Relaxed structures from a DFT study of an ordered monolayer of the carboxylic acid C5H10O2 (R-COOH → RCOO* + ½ H2, R = butyl) on bare RuAl(110)

They can include metastable forms, forms that only their symmetry keeps from distorting, and reference structures, such as a clean host or a free molecule. Many lattices were held, and may come from another functional. Learned potentials proposed many of the starting structures, and made any amorphous part.

A slab (12 Al, 10 C, 18 H, 4 O and 12 Ru atoms), relaxed in rev-vdW-DF2 with the first 12 atoms held:
56
Lattice="8.9303 0 0 0 4.2098 0 0 0 36" pbc="T T F"
Al 1.488 0 1
Al 4.465 0 1
Al 7.442 0 1
Ru 0 2.105 1
Ru 2.977 2.105 1
Ru 5.954 2.105 1
Ru 0 0 3.105
Ru 2.977 0 3.105
Ru 5.954 0 3.105
Al 1.488 2.105 3.105
Al 4.465 2.105 3.105
Al 7.442 2.105 3.105
Al 1.478 0.002 5.189
Al 4.463 0.002 5.216
Al 7.456 0.002 5.2
Ru 0.008 2.107 5.19
Ru 5.919 2.109 5.245
Ru 3.005 2.102 5.253
Al 7.467 2.109 7.212
Ru 6.029 0.007 7.32
Al 1.461 2.096 7.262
Ru 2.945 4.207 7.308
Ru 8.901 4.209 7.398
Al 4.474 2.097 7.558
O 6.313 0.068 9.414
O 4.302 2.18 9.431
O 2.845 3.903 9.411
O 8.59 0.069 9.492
C 7.431 0.099 10.033
C 3.46 2.959 10.001
H 2.177 2.012 11.345
C 3.074 2.661 11.429
C 7.344 0.208 11.539
H 4.461 1.039 11.72
H 7.162 1.275 11.775
H 6.423 3.895 11.841
H 8.855 2.914 11.916
H 2.733 3.593 11.907
H 0.48 0.354 12.188
C 4.142 1.95 12.255
H 5.041 2.589 12.321
C 8.543 3.893 12.326
H 2.775 0.948 13.59
C 3.655 1.613 13.664
C 8.198 3.748 13.811
H 7.321 3.079 13.903
H 5.098 0.027 14.076
H 7.871 0.515 14.21
H 3.295 2.533 14.157
H 0.765 2.232 14.266
C 4.724 0.956 14.534
H 5.589 1.627 14.672
C 0.411 3.198 14.659
H 1.271 3.888 14.668
H 4.336 0.705 15.534
H 0.099 3.042 15.704

A slab (12 Al, 10 C, 18 H, 4 O and 12 Ru atoms), relaxed in rev-vdW-DF2 with the first 12 atoms held:
56
Lattice="-5.9535 4.2098 0 -2.9768 -4.2098 0 0 0 36" pbc="T T F"
Ru -2.977 -2.105 1
Al -7.442 0 1
Al -4.465 0 1
Al -1.488 0 1
Ru -5.954 2.105 1
Ru -2.977 2.105 1
Al -4.465 -2.105 3.105
Al -1.488 -2.105 3.105
Ru -5.954 0 3.105
Ru -2.977 0 3.105
Ru 0 0 3.105
Al -4.465 2.105 3.105
Al -1.479 0.015 5.142
Ru -2.941 -2.102 5.228
Al -7.421 0.01 5.207
Al -4.493 -0.011 5.16
Ru -3.015 2.091 5.227
Ru -5.946 2.121 5.312
Al -4.469 -2.079 7.249
Ru -2.975 0.022 7.18
Ru -5.932 0.027 7.33
Ru -0.068 -0.007 7.271
Al -1.542 -2.146 7.56
Al -4.437 2.124 7.579
O -1.836 -1.596 9.38
O -0.252 0.018 9.395
O -6.031 -0.119 9.458
O -4.172 2.127 9.457
C -1.157 -0.668 9.962
C -6.608 -1.08 10.053
C -1.492 -0.322 11.393
H -1.993 0.665 11.357
H -3.35 -1.394 11.615
C -6.654 -1.048 11.564
H -5.493 2.004 11.733
H -7.047 -0.053 11.842
H -5.611 -1.054 11.934
H -0.545 -0.144 11.93
H -1.924 -2.349 11.99
H -4.043 1.07 11.998
C -2.365 -1.343 12.114
C -4.501 2.052 12.212
C -2.53 -1.025 13.6
H -2.968 -0.019 13.715
C -4.65 2.254 13.722
H -4.389 -2.138 13.864
H -5.083 3.254 13.91
H -6.525 1.168 13.96
H -1.536 -0.971 14.078
H -3.651 2.275 14.196
H -2.933 -3.055 14.289
C -3.393 -2.054 14.329
H -5.086 0.186 14.276
C -5.515 1.191 14.397
H -3.536 -1.795 15.389
H -5.622 1.382 15.477

A slab (12 Al, 10 C, 18 H, 4 O and 12 Ru atoms), relaxed in rev-vdW-DF2 with the first 12 atoms held:
56
Lattice="8.9303 0 0 0 4.2098 0 0 0 36" pbc="T T F"
Al 1.488 0 1
Al 4.465 0 1
Al 7.442 0 1
Ru 0 2.105 1
Ru 2.977 2.105 1
Ru 5.954 2.105 1
Ru 0 0 3.105
Ru 2.977 0 3.105
Ru 5.954 0 3.105
Al 1.488 2.105 3.105
Al 4.465 2.105 3.105
Al 7.442 2.105 3.105
Al 1.487 0.005 5.223
Al 4.471 0.004 5.188
Al 7.434 0.004 5.202
Ru 0.033 2.109 5.24
Ru 5.947 2.11 5.19
Ru 2.947 2.104 5.251
Al 7.423 2.104 7.212
Ru 8.853 0.003 7.337
Al 4.49 2.095 7.251
Ru 3.01 4.209 7.314
Ru 5.983 0.001 7.388
Al 1.469 2.097 7.537
O 1.659 2.151 9.4
O 3.142 3.852 9.421
O 6.277 0.005 9.468
O 8.554 0.002 9.451
C 2.553 2.873 9.976
C 7.426 4.175 10.04
H 3.783 1.597 11.005
C 3.04 2.363 11.306
C 7.394 4.072 11.551
H 0.037 2.602 11.697
H 2.216 1.801 11.773
H 6.53 3.435 11.806
H 4.431 3.947 11.767
H 7.147 0.868 11.944
H 0.563 0.036 12.057
C 8.662 3.534 12.209
C 3.677 3.334 12.289
H 2.915 4.032 12.676
H 5.154 1.966 13.059
C 4.317 2.573 13.453
C 8.435 3.268 13.7
H 3.588 1.843 13.847
H 7.602 2.549 13.809
H 1.105 1.806 13.955
H 8.093 4.198 14.191
H 5.547 4.192 14.263
C 0.734 2.73 14.43
H 1.557 3.463 14.421
C 4.808 3.45 14.602
H 3.972 4.002 15.065
H 5.281 2.842 15.39
H 0.506 2.497 15.482

A slab (8 Al, 5 C, 9 H, 2 O and 8 Ru atoms), relaxed in rev-vdW-DF2 with the first 8 atoms held:
32
Lattice="5.9535 0 0 0 4.2098 0 0 0 36" pbc="T T F"
Al 1.488 0 1
Al 4.465 0 1
Ru 0 2.105 1
Ru 2.977 2.105 1
Ru 0 0 3.105
Ru 2.977 0 3.105
Al 1.488 2.105 3.105
Al 4.465 2.105 3.105
Al 1.492 0.003 5.226
Al 4.461 0.002 5.22
Ru 2.987 2.107 5.212
Ru 5.944 2.107 5.213
Al 1.492 2.098 7.23
Al 4.461 2.101 7.32
Ru 0.033 0 7.385
Ru 2.943 4.208 7.413
O 2.612 4.111 9.509
O 0.335 4.156 9.468
C 1.46 4.042 10.063
H 5.772 2.326 11.439
C 1.42 3.774 11.555
H 2.25 3.083 11.785
H 5.233 3.955 11.812
C 0.075 3.223 12.034
H 1.665 0.51 12.076
H 4.342 1.488 13.378
C 0.069 2.871 13.521
H 0.847 2.112 13.726
H 3.887 3.132 13.883
C 4.66 2.352 13.985
H 0.35 3.76 14.116
H 4.679 2.034 15.04

A slab (8 Al, 5 C, 9 H, 2 O and 8 Ru atoms), relaxed in rev-vdW-DF2 with the first 8 atoms held:
32
Lattice="-2.9768 4.2098 0 -2.9768 -4.2098 0 0 0 36" pbc="T T F"
Ru -2.977 -2.105 1
Al -4.465 0 1
Al -1.488 0 1
Ru -2.977 2.105 1
Al -1.488 -2.105 3.105
Ru -2.977 0 3.105
Ru 0 0 3.105
Al -1.488 2.105 3.105
Ru -3.005 -2.105 5.232
Al -4.459 0.01 5.189
Al -1.487 -0.013 5.188
Ru -2.952 2.095 5.243
Ru -2.963 -4.142 7.245
Al -1.503 -2.062 7.288
Ru -3.004 -0.004 7.328
Al -1.527 2.081 7.51
O -2.189 2.894 9.159
O -3.395 0.061 9.463
C -4.521 -0.391 9.826
H -2.037 -1.982 10.656
H -0.33 0.047 10.894
C -5.197 0.115 11.072
C -4.798 1.529 11.487
H -3.707 1.58 11.649
H -4.977 -0.603 11.886
H -2.372 -0.104 12.369
H -3.658 -2.313 12.56
C -2.569 -2.24 12.747
C -2.212 -0.823 13.19
H -1.152 -0.756 13.485
H -2.358 -2.951 13.567
H -2.819 -0.498 14.05

A slab (8 Al, 5 C, 9 H, 2 O and 8 Ru atoms), relaxed in rev-vdW-DF2 with the first 8 atoms held:
32
Lattice="-2.9768 4.2098 0 -2.9768 -4.2098 0 0 0 36" pbc="T T F"
Ru -2.977 -2.105 1
Al -4.465 0 1
Al -1.488 0 1
Ru -2.977 2.105 1
Al -1.488 -2.105 3.105
Ru -2.977 0 3.105
Ru 0 0 3.105
Al -1.488 2.105 3.105
Ru -3.011 -2.118 5.238
Al -4.432 0.022 5.181
Al -1.523 -0.015 5.183
Ru -2.94 2.12 5.238
Ru -0.002 -0.002 7.198
Al -4.463 2.104 7.289
Ru -2.994 0.003 7.355
Al -1.499 2.087 7.608
O -4.332 -2.005 9.5
O -2.996 -0.184 9.473
C -3.609 -1.112 10.082
H -4.474 2.064 11.529
C -3.447 -1.193 11.58
H -1.44 -0.382 11.606
H -4.006 -2.067 11.947
C -1.973 -1.265 12.002
H -3.907 -0.289 12.022
C -1.829 -1.345 13.522
H -2.848 1.909 13.556
H -2.789 3.682 13.656
H -2.383 -2.228 13.894
H -2.321 -0.467 13.981
C -3.352 2.792 13.982
H -3.276 2.729 15.079

A slab (20 Al, 10 C, 18 H, 4 O and 20 Ru atoms), relaxed in rev-vdW-DF2 with the first 20 atoms held:
72
Lattice="2.9768 8.4196 0 -5.9535 4.2098 0 0 0 36" pbc="T T F"
Ru -2.977 2.105 1
Ru 0 2.105 1
Al -4.465 4.21 1
Al -1.488 4.21 1
Al 1.488 4.21 1
Ru -2.977 6.315 1
Ru 0 6.315 1
Al -1.488 8.42 1
Al 1.488 8.42 1
Ru -2.977 10.524 1
Ru 0 0 3.105
Al -1.488 2.105 3.105
Ru -2.977 4.21 3.105
Ru 0 4.21 3.105
Al -4.465 6.315 3.105
Al -1.488 6.315 3.105
Al 1.488 6.315 3.105
Ru -2.977 8.42 3.105
Ru 0 8.42 3.105
Al -1.488 10.524 3.105
Al -1.496 4.213 5.149
Ru -2.947 2.098 5.225
Al -4.47 4.205 5.164
Ru -3.002 6.322 5.233
Ru -0.009 6.318 5.201
Al -4.457 8.421 5.207
Al -1.476 8.416 5.229
Al 1.483 8.413 5.213
Ru -2.978 10.508 5.184
Ru 0.006 2.111 5.302
Ru -2.969 4.246 7.239
Ru -0.088 4.303 7.229
Al -1.471 10.491 7.239
Al 1.49 6.328 7.303
Al -1.527 6.39 7.306
Ru -2.918 12.574 7.262
Ru 0.035 8.372 7.402
Ru -3.011 8.472 7.359
Al -1.484 2.07 7.462
Al -4.481 6.342 7.519
O -1.797 2.284 9.328
O -4.672 6.636 9.392
O -3.246 8.385 9.471
O -0.053 8.82 9.486
C -4.123 7.637 10.003
C 0.401 9.898 9.978
H -4.137 3.593 10.328
H -0.635 4.278 10.408
H 0.476 5.66 10.494
H -2.133 10.536 10.494
C -1.407 11.184 11.021
C 0.097 4.788 11.062
H -0.112 0.737 11.241
C 1.271 3.822 11.339
C -0.13 10.364 11.304
H -2.532 5.646 11.386
H -1.452 7.059 11.398
H 1.889 7.683 11.442
H -2.353 2.569 11.812
H 0.913 2.931 11.879
C 2.632 8.332 11.938
H -3.904 8.536 11.935
H -0.371 9.493 11.934
C -1.783 6.188 11.991
C -0.603 5.276 12.327
C -2.055 11.756 12.279
H -4.31 3.991 12.803
H 2.163 8.76 12.838
H -0.952 4.406 12.916
H -2.285 6.557 12.899
H 0.121 5.814 12.968
H -2.295 10.933 12.978

A slab (20 Al, 10 C, 18 H, 4 O and 20 Ru atoms), relaxed in rev-vdW-DF2 with the first 20 atoms held:
72
Lattice="2.9768 8.4196 0 -5.9535 4.2098 0 0 0 36" pbc="T T F"
Ru -2.977 2.105 1
Ru 0 2.105 1
Al -4.465 4.21 1
Al -1.488 4.21 1
Al 1.488 4.21 1
Ru -2.977 6.315 1
Ru 0 6.315 1
Al -1.488 8.42 1
Al 1.488 8.42 1
Ru -2.977 10.524 1
Ru 0 0 3.105
Al -1.488 2.105 3.105
Ru -2.977 4.21 3.105
Ru 0 4.21 3.105
Al -4.465 6.315 3.105
Al -1.488 6.315 3.105
Al 1.488 6.315 3.105
Ru -2.977 8.42 3.105
Ru 0 8.42 3.105
Al -1.488 10.524 3.105
Ru -2.998 2.122 5.234
Ru -0.005 2.102 5.195
Al -4.468 4.214 5.179
Al -1.465 4.2 5.208
Al 1.478 4.2 5.209
Ru -2.955 6.329 5.236
Ru -0.014 6.298 5.209
Al -1.472 8.422 5.216
Al 1.475 8.41 5.183
Ru -2.957 10.509 5.236
Ru -2.971 4.199 7.246
Ru -0.001 0.012 7.266
Al -1.487 2.088 7.299
Al -4.481 6.321 7.282
Al 1.453 6.312 7.267
Ru -2.971 8.438 7.337
Ru 0.034 8.41 7.304
Ru -0.01 4.161 7.381
Al -1.467 6.348 7.401
Al -1.463 10.54 7.518
O -2.109 5.648 9.084
O -2.984 8.728 9.448
O -1.7 10.588 9.413
O -0.36 4.296 9.527
H 0.064 8.241 9.782
C -1.42 4.88 9.888
H 2.503 8.085 9.989
C -2.458 9.733 10.018
H 0.662 9.784 10.449
C 0.561 8.71 10.667
H -3.928 5.509 10.849
H 1.056 6.056 10.762
C 1.909 8.05 10.926
C -1.973 4.703 11.281
H -2.299 3.646 11.359
C 1.764 6.606 11.41
C -2.86 10.027 11.44
H -2.789 6.695 11.466
H -0.127 8.594 11.524
C -3.129 5.652 11.598
H 2.484 8.629 11.672
H -2.072 10.613 11.94
H -1.137 4.809 11.995
H -3.003 9.074 11.973
H 1.329 6.606 12.426
H 0.341 2.211 12.534
C -3.707 5.464 12.999
H -4.102 4.435 13.098
C -4.817 6.474 13.297
H -4.424 7.504 13.284
H -2.905 5.557 13.755
H 0.678 2.092 14.283

A slab (20 Al, 10 C, 18 H, 4 O and 20 Ru atoms), relaxed in rev-vdW-DF2 with the first 20 atoms held:
72
Lattice="-8.9303 8.4196 0 -2.9768 -4.2098 0 0 0 36" pbc="T T F"
Ru -2.977 -2.105 1
Al -4.465 0 1
Al -1.488 0 1
Ru -8.93 2.105 1
Ru -5.954 2.105 1
Ru -2.977 2.105 1
Al -10.419 4.21 1
Al -7.442 4.21 1
Al -4.465 4.21 1
Ru -8.93 6.315 1
Al -4.465 -2.105 3.105
Al -1.488 -2.105 3.105
Ru -5.954 0 3.105
Ru -2.977 0 3.105
Ru 0 0 3.105
Al -7.442 2.105 3.105
Al -4.465 2.105 3.105
Ru -8.93 4.21 3.105
Ru -5.954 4.21 3.105
Al -7.442 6.315 3.105
Ru -2.968 -2.104 5.217
Al -7.44 0 5.219
Al -4.437 0.01 5.243
Al -1.507 0.001 5.196
Ru -8.946 2.087 5.21
Ru -5.953 2.106 5.213
Ru -2.962 2.121 5.21
Al -10.399 4.208 5.195
Al -7.473 4.2 5.244
Ru -8.939 6.314 5.217
Al -4.452 -2.133 7.296
Al -1.488 -2.102 7.348
Al -7.468 2.033 7.27
Al -4.441 2.176 7.272
Ru -11.904 4.21 7.254
Al -7.455 6.34 7.296
Ru -5.884 0.02 7.369
Ru -2.993 0.011 7.446
Ru -6.024 4.189 7.364
Ru -8.918 4.199 7.451
O -5.663 0.114 9.464
O -3.388 0.116 9.522
O -8.52 4.078 9.526
O -6.246 4.078 9.454
C -4.539 0.127 10.078
C -7.364 4.041 10.073
C -4.577 0.14 11.588
C -7.299 3.917 11.578
H -5.3 4.717 11.746
H -2.727 1.229 11.843
H -7.013 2.87 11.798
H -4.168 -0.829 11.93
H -5.631 0.184 11.904
H -4.174 2.251 11.877
H -8.31 4.072 11.985
H -6.579 5.914 11.997
C -3.765 1.279 12.215
C -6.287 4.871 12.22
C -3.784 1.201 13.744
C -6.187 4.67 13.732
H -5.865 3.632 13.938
H -7.193 1.364 13.967
H -4.879 -1.977 14.126
H -6.303 -0.913 14.143
H -3.407 0.209 14.056
H -4.829 1.251 14.1
H -7.191 4.77 14.184
H -8.541 2.481 14.264
C -8.204 1.441 14.4
C -2.962 2.295 14.42
H -8.118 1.253 15.482
H -3.01 2.214 15.517
